According to HSE06, Mg8In3 (C2/m, No. 12) has a density of states within about 0.4 eV of the Fermi energy of 0.338 states/eV per atom.
At the r2SCAN+D3(BJ) level, HfN (P63/mmc, No. 194) shows a density of states within about 0.2 eV of the Fermi energy of 0.252 states/eV per atom.
According to HSE06, a (100)-oriented surface of ordered W0.5Mo0.5 (P4/nmm, No. 129) (8.9 Å thick film) (remark: doubtful: it includes the strain energy of another functional's geometry) has a specific surface energy of 3.56 J/m².
According to PBEsol, a neutral O interstitial in Ba2MgSbO6 (Fm-3m) (30-atom cell, from the pure elements) has a formation energy E_f of 1.33 eV.
At the LDA level, a (10-10)-oriented surface of Pd5Zn (P-62m, No. 189) (8.2 Å thick film) shows a work function φ of 4.90 eV.
According to r2SCAN, W5Ag2 (C2/m, No. 12) has an a-axis lattice constant of 18.67 Å, a lattice parameter b of 4.516 Å, a cell parameter along the c axis of 2.709 Å, a crystal density of 16.58 g/cm³, a ⟨d_NN⟩ of 2.690 Å and a cell angle beta (conventional cell) of 95.63 °.
At the PBEsol level, a (11-20)-oriented surface of W6Ag (R-3, No. 148) (11.9 Å thick film) shows a density of states within about 0.2 eV of the Fermi energy of 0.871 states/eV per atom.
At the r2SCAN level, C_As in ordered CdGeP1.5As0.5 (C2, No. 5) (1 in every 4 substituted) shows an a-axis lattice constant of 12.25 Å, a lattice parameter b of 5.742 Å, a cell parameter along the c axis of 5.760 Å, a mean distance between the dopant and its 4 nearest neighbours of 2.124 Å and a lattice volume change on a per-atom basis of -3.639 %.
According to r2SCAN+rVV10, W_Ga in corundum-type Ga2O3 (1 in every 16 substituted) (remark: doubtful: it includes the strain energy of another functional's geometry) has a substitution energy E_sub of 3.15 eV.
At the HSE06 level, a (11-20)-oriented surface of TiVInC (P63mc, No. 186) (7.6 Å thick film) (remark: doubtful: it includes the strain energy of another functional's geometry) shows a specific surface energy of 2.25 J/m².
At the r2SCAN level, the (110) surface of CaCoTeO5 (C2/c) (10.1 Å film) shows a total magnetic moment per atom of 0.38 μB per atom.
According to HSE06, Ag_Cd (site 3 of 3) in ordered Cd0.5Hg0.5Se0.5Te0.5 (Cm, No. 8) (16.7% Ag substitution) has a calculated widest band gap in the vicinity of the Fermi level of 0.256 eV and a calculated gap between the highest occupied and lowest unoccupied levels of 0.000 eV.